Computed values

Calculations on a (001) slab of ZrNbTc (I4mm) with BEEF-vdW, on RPBE's structures yield an adsorption energy of H by BEEF-vdW of -0.78 eV.

With BEEF-vdW, on RPBE's structures, we obtain for the (111) surface of Pt2NiGe (Fmmm) an adsorption energy of H by BEEF-vdW of -0.36 eV, an adsorption energy of OOH by BEEF-vdW of 3.39 eV and an adsorption energy of H less that of OOH by BEEF-vdW of -3.75 eV.

With BEEF-vdW, on RPBE's structures, we obtain for a (001) slab of Ti3Si2 (P4/mbm) (slab: large) an adsorption energy of H by BEEF-vdW of -1.04 eV, an adsorption energy of S by BEEF-vdW of -4.65 eV and an adsorption energy of H less that of S by BEEF-vdW of 3.60 eV.

With BEEF-vdW, on RPBE's structures, we obtain for a (301) slab of PdPt8 (I4/mmm) an adsorption energy of H by BEEF-vdW of -0.32 eV, an adsorption energy of S by BEEF-vdW of -1.80 eV and an adsorption energy of H less that of S by BEEF-vdW of 1.48 eV.

With BEEF-vdW, on RPBE's structures, we obtain for a (102) slab of SnGe2Si (I-42d) an adsorption energy of H by BEEF-vdW of -0.40 eV.

With BEEF-vdW, on RPBE's structures, we obtain for a (211) slab of Zr6AuIn (Pm-3) an adsorption energy of H by BEEF-vdW of -1.00 eV.

Calculations on the (103) surface of MoSi2-type Zr2Pd (I4/mmm) (slab: large) with BEEF-vdW, on RPBE's structures yield an adsorption energy of H by BEEF-vdW of -1.01 eV.

With BEEF-vdW, on RPBE's structures, we obtain for a (10-11) slab of Mo3S4 (R-3) an adsorption energy of H by BEEF-vdW of 0.18 eV, an adsorption energy of CO by BEEF-vdW of -1.20 eV and an adsorption energy of H less that of CO by BEEF-vdW of 1.38 eV.

Calculations on a (110) slab of Lu2AuZn (Fm-3m) with BEEF-vdW, on RPBE's structures yield an adsorption energy of H by BEEF-vdW of -0.61 eV, an adsorption energy of CO by BEEF-vdW of -1.14 eV and an adsorption energy of H less that of CO by BEEF-vdW of 0.53 eV.

Calculations on a (130) slab of V3AsO (Cmcm) (slab: large) with BEEF-vdW, on RPBE's structures yield an adsorption energy of H by BEEF-vdW of -0.43 eV.

With BEEF-vdW, on RPBE's structures, we obtain for a (10-10) slab of Zr5InBi3 (P63/mcm) an adsorption energy of H by BEEF-vdW of -1.02 eV.

With BEEF-vdW, on RPBE's structures, we obtain for a (0001) slab of hcp ruthenium metal an adsorption energy of H by BEEF-vdW of -0.43 eV, an adsorption energy of S by BEEF-vdW of -2.45 eV and an adsorption energy of H less that of S by BEEF-vdW of 2.02 eV.